crystal & space group & system & functional & remark & result \\
\hline
AlCr3Mn2S8 & R-3m & - & HISS & - & volume per atom 19 Å^3/atom \\
Mo3Ni5 & Pmm2 & - & PET-OMat-S (machine-learned potential) & - & formation energy 0.0 eV/atom \\
As5B6Sb & Cm & -1% biaxial strain in the (001) plane & PBEsol & - & volume per atom 14 Å^3/atom \\
Mn3N2Sc8Sn & Amm2 & on the lattice of Sc8SnGe3N2 & r2SCAN & - & magnetization M 0.6 μB per atom \\
CsCuRb4Sb2 & R-3m & +1.5% shear strain between [0001] and [1-100] & PBEsol & - & theoretical smallest direct gap 1.157 eV \\
In5PdY3 & P-62m & -0.75% uniaxial strain along [1-100] & HISS & - & theoretical electronic band gap 0.0 eV \\
As2CdLaLi & P3m1 & +1.5% biaxial strain in the (0001) plane & LDA & doubtful: the result may owe much to the strain of another method's geometry & theoretical electronic band gap 0.7 eV \\
FN5Y6 & C2/m & +2% biaxial strain in the (001) plane, other dimensions held & PBEsol & - & electronic density of states near the Fermi level (within about 0.4 eV) 0.213 states/eV per atom; strain energy 12.25 meV atom⁻¹; mean in-plane stress σ_∥ (positive = tensile) 6.734 GPa \\
H-type lanthanum disilicate & - & +1.6% uniaxial strain along [010] & r2SCAN & - & d_max from O to its first coordination shell 1.671 Å; ⟨ε_⊥⟩ -0.237 % \\
Al5Co2Ni & I4mm & +2.4% uniaxial strain along [100], other dimensions held & PBEsol & - & electronic density of states near the Fermi level (within about 0.2 eV) 0.535 states/eV per atom; strain energy 5.640 meV atom⁻¹; axial stress under uniaxial loading (tensile positive) 6.066 GPa \\
Al2Ga6S3Se5 & P3m1 & at 1 GPa & GW (G0W0@r²SCAN) & - & theoretical smallest direct gap 2.740 eV \\
L10 FeNi & P4/mmm & - & r2SCAN & not the ground state & formation energy 0.1 eV/atom \\